When the calcium-vacancy pair (Ca_Ga–V_O) in β-gallia (charge +3, spin 1, on the Ga site with 4 O at a mean 1.84 Å and the O site with 3 Ga at a mean 1.91 Å, about C1 symmetry, nucleus: Ga with 6 O at 1.92 to 2.07 Å, 2.07 Å from the atom with the most spin, mean of 2 alike) is calculated with DD-PBE0 on HSE06 geometries (remark: the sign means little, as η is near 1), the C_Q(⁶⁹Ga) is -14.4 MHz.